1. BaCuSi(001) surface (space group #198), film 13.1 angstroms in thickness: HSE06 work function 2.90 eV
2. TiTaMn(110) surface (space group #107), film 10.7 angstroms in thickness: LDA work function 4.66 eV